Calculated properties

KIrTe$_{2}$ (space group R-3m, #166) by HSE06 hybrid DFT => formation energy -0.71 eV per atom
Ta$_{4}$Co$_{3}$Ir$_{3}$Al$_{6}$ (space group Fmm2, #42), Fmm2 ordering, 75% unlike pairs by MS-B86bl (remark: doubtful: it includes the strain energy of another functional's geometry) => formation energy -0.35 eV per atom
Au$_{2}$Cu$_{7}$Sn$_{3}$ (space group P3m1, #156) by TM (remark: doubtful: it includes the strain energy of another functional's geometry) => formation energy 0.03 eV per atom
Tl$_{2}$TeO$_{2}$F$_{4}$ (space group I4/m, #87) by DFT (PBEsol) => formation energy -1.60 eV per atom
CuGeBiSe (space group R3m, #160) by revTPSS (remark: doubtful: it includes the strain energy of another functional's geometry) => formation energy 0.05 eV per atom
HfTi$_{2}$Zn$_{2}$Al$_{2}$ (space group Cm, #8), Cm ordering, 70% unlike pairs by DFT (PBEsol) => formation energy -0.33 eV per atom
Pd$_{4}$In$_{3}$Sn$_{3}$ (space group Pm, #6) by r2SCAN+D3(BJ) (remark: doubtful: it includes the strain energy of another functional's geometry) => formation energy -0.43 eV per atom
Nb$_{4}$CuTe$_{8}$ (space group F-43m, #216) by mBEEF (remark: doubtful: it includes the strain energy of another functional's geometry) => formation energy -0.38 eV per atom
Zr$_{3}$HfCN$_{3}$ (space group P4/mmm, #123) by vdW-DF2 => formation energy -1.72 eV per atom
KH$_{2}$PO$_{3}$S (space group Cm, #8) by DFT (PBEsol) => formation energy -1.60 eV per atom
MgZnTiO$_{4}$ (space group Cm, #8) by r2SCAN+rVV10 (remark: doubtful: it includes the strain energy of another functional's geometry) => formation energy -2.73 eV per atom
Cd$_{6}$S$_{2}$Se$_{3}$Te (space group Pm, #6) by PBEsol+D3 (remark: doubtful: it includes the strain energy of another functional's geometry) => formation energy -0.51 eV per atom